Calculated properties

We ran transition-state theory on r2SCAN+rVV10 (no better than guessing on published processes) on the initial uptake of MoO2Cl2 after the inhibitor (dimethylamino)trimethylsilane (100 Pa; a layer with a one-molecule gap in each cell wherever it stays) on TiN(100) (bare) versus OH-terminated a-HfO₂ at 6.7 per nm² (precursor at 10 Pa) (remark: this method missed its lab check on sticking probabilities; first steps on ideal surfaces, not a film's selectivity; one patch of a glass that a learned potential made; this approach missed its lab check on selectivity) and found that its log10 of the uptake rate on TiN(100) over that on HfO2 (250 °C) is 0.0.